First-principles data

Q: What does LAK on r2SCAN geometries give for an In atom (with a share of the trapped electrons; neighbours O at 2.20, 2.25, 2.41 and 2.44 Å; nearest metal Zn at 2.67 Å; 2.06 Å from the defect) at an O vacancy holding one H (charge -1; as H on metal; the missing O was bonded to 2 In, 1 Ga and 1 Zn; nearest metals In at 2.1 Å, Ga at 2.1 Å, Zn at 2.2 Å, In at 2.3 Å and Zn at 3.3 Å) in non-crystalline InGaZnO4 (remark: such values missed their lab check, which had only other elements; a learned potential made the glass; it may ionize in a larger cell; metals trap two of the electrons, and in HSE06 such forms are almost never as stable as charge +1)?
A: The ¹¹⁵In NQCC (C_Q) is -278 MHz and the asymmetry ηQ of the quadrupole coupling tensor is 0.54.